Calculated properties

According to ωB97M-V//ωB97X-D3(BJ), the Co(OH) + F⁺ dissociation channel of isolated CoF(OH)⁺ (remark: not checked against measurements; spin-contaminated) has a dissociation energy at 0 K of 12.52 eV. According to ωB97M-V//ωB97X-D3(BJ), the reaction CHFClI⁺(g) → CHFCl⁺(g) + I(g) (remark: not checked against measurements) has a dissociation energy at 0 K of 0.49 eV. According to ωB97M-V//ωB97X-D3(BJ), the gas-phase dissociation Ta(CH2Ph)Cl4⁺ → Ta(CH2Ph)Cl3⁺ + Cl (remark: not checked against measurements) has a dissociation energy at 0 K of 1.87 eV. According to ωB97M-V//ωB97X-D3(BJ), Cl atom loss from gas-phase CuCl(PF3)⁻ to give Cu(PF3)⁻ (remark: not checked against measurements) has a dissociation energy at 0 K of 4.66 eV. At the ωB97M-V//ωB97X-D3(BJ) level, the gas-phase dissociation GeMe2I⁺ → GeMeI⁺ + CH3 (remark: not checked against measurements) shows a dissociation energy at 0 K of 3.41 eV. At the ωB97M-V//ωB97X-D3(BJ) level, the gas-phase dissociation InH(OiPr)⁻ → In(OiPr)⁻ + H (remark: not checked against measurements) shows a dissociation energy at 0 K of 2.62 eV. According to ωB97M-V//ωB97X-D3(BJ), the gas-phase reaction MnCl(CO)2⁻ → MnCl(CO)⁻ + CO (remark: not checked against measurements; a ground state's spin is unsure; spin-contaminated) has a dissociation energy at 0 K of 1.09 eV. At the ωB97M-V//ωB97X-D3(BJ) level, the gas-phase dissociation Se(OH)(OiPr)⁻ → Se(OH)⁻ + OiPr (remark: not checked against measurements) shows a dissociation energy at 0 K of 1.48 eV. According to ωB97M-V//ωB97X-D3(BJ), the gas-phase dissociation AlCl3(AsH3)⁺ (in loosely held pieces) → AlCl3 + AsH3⁺ (remark: not checked against measurements; DFT may falsely share the charge between the ion's pieces) has a dissociation energy at 0 K of 0.59 eV. At the ωB97M-V//ωB97X-D3(BJ) level, the gas-phase dissociation SiF2(NH3)⁺ → SiF(NH3)⁺ + F (remark: not checked against measurements) shows a dissociation energy at 0 K of 4.20 eV. According to ωB97M-V//ωB97X-D3(BJ), the gas-phase reaction SiOFBr⁻ → SiFBr + O⁻ (remark: not checked against measurements) has a dissociation energy at 0 K of 5.54 eV. According to ωB97M-V//ωB97X-D3(BJ), the gas-phase dissociation CHFBrI⁻ (in loosely held pieces) → CFBrI + H⁻ (remark: not checked against measurements) has a dissociation energy at 0 K of 4.61 eV.